Calculated properties

In6AsSb5 in P4mm, As_Sb^0 (site 2 of 5), 24-site supercell, all Δμ = 0 relative to the elemental phases by PET-MAD-S 1.6 (machine-learned potential) => ΔEf 0.05 eV
FrMnBr3 in P63/mmc by MS1 (remark: not the ground state; doubtful: it includes the strain energy of another functional's geometry) => heat of formation -1.46 eV/atom
LaIrZn in P-6m2, (11-20) surface, thickness t = 10.8 Å by DFT (r2SCAN) => specific surface energy 1.18 J m-2
Sc3As2S in Immm, (010) surface, thickness t = 5.3 Å by HSE03 (remark: doubtful) => WF 3.39 eV
Ba2ZnAl2 in Immm by DFT-PBEsol => lattice parameter along the a axis 4.313 angstrom, cell parameter along the b axis 6.844 angstrom, lattice parameter c 10.29 angstrom, D_calc 4.308 g/cm^3, avg. NN distance rNN 2.931 angstrom, shortest interatomic distance 2.543 angstrom
TiSn4Se10 in P-3m1, V_Se^0 (site 5 of 5), 45-site supercell, all Δμ = 0 relative to the elemental phases by PET-OMat-S (machine-learned potential) (remark: doubtful: it includes the strain energy of another functional's geometry) => ΔEf 0.93 eV
thortveitite-type Sc2Si2O7, Er_Sc, 1 of 8 replaced by DFT-PBEsol => lattice parameter along the a axis 6.526 angstrom, cell parameter along the b axis 8.520 angstrom, lattice parameter c 4.692 angstrom, average nearest-neighbor distance at the 6-coordinate dopant site 2.253 angstrom, atomic volume change ΔΩ/Ω0 1.142 %
BaTeS3 in Pnma, (001) surface, 5.5 Å film by DFT (r2SCAN) => specific surface energy 0.29 J m-2